First-principles data

| Crystal | Case | Functional | Remark | IR intensity per cell with the field normal to the surface [km/mol] |
|---|---|---|---|---|
| α-cristobalite SiO2(101) with 4.9 single silanols per nm² | band of the bend of OH bonded to Hf (one mode per cell) at the reacting site after the step Hf-O-H* + SiH(NMe2)3 → Hf-O-SiH(NMe2)2* + HNMe2 (earlier: HfCl4 binds at O-H and loses Cl as HCl, then H2O replaces the grafted group's Cl with OH, releasing HCl (three times)), 1.6 nm² cell | r²SCAN+rVV10 | not checked against measurements; the product may have lower forms; less sure, as it couples to atoms that were held | 8.6 |